LiNbO3-type zinc tin trioxide ((11-20) biaxial strain, ε = -0.75%) was studied in DFT (r2SCAN), where its direction-averaged hole mass m_h (harmonic mean) equals 2.407 m₀, its E(ε) − E(0) equals 1.354 meV per atom and its mean in-plane stress σ_∥ (positive = tensile) equals -2.377 GPa.